Computed values

Task: estimate the the relaxation of a second structure type (r2SCAN) result for AuTlZr [#129].
Answer: uncorrected DFT energy gap in the ZrBeSi structure type 0.00 eV